Calculated properties

Sc<sub>8</sub>Si<sub>3</sub>C<sub>3</sub> (space group C2, #5) | PBEsol (remark: doubtful: the cell and its end members may not have kept one structure) | excess enthalpy over a mechanical mixture of I-43d Sc<sub>4</sub>C<sub>3</sub> and I-43d Sc<sub>4</sub>Si<sub>3</sub> 133.7 meV atom⁻¹